Calculated properties

We ran DD-RSH-CAM on a Cd substitutional on Sc (CdSc) in ordered Sc0.125Al0.875N (space group #8) (alloy with ordered site occupancies) (remark: this charge state isn't settled) and found that its nearest-neighbour Cd–N distance, charge state -1 is 2.15 Å and its off-center displacement of Cd (charge state -1) is 0.07 Å.
When a Cd substitutional on Ta (CdTa) in orthorhombic Ta3N5 (site 8f (6 × N, mean bond length 2.09 Å)) is calculated with HSE06 (remark: this charge state isn't settled), the nearest-neighbour Cd–N distance, charge state -3 is 2.10 Å and the off-center displacement of Cd (charge state -3) is 0.17 Å.